First-principles data

formula	symmetry	functional	⟨q_Bader⟩(In) [e]	⟨q_Bader⟩(Sn) [e]	⟨q_Bader⟩(Bi) [e]
In7Sn3Bi2	P2/m	r2SCAN	0.06	-0.05	-0.13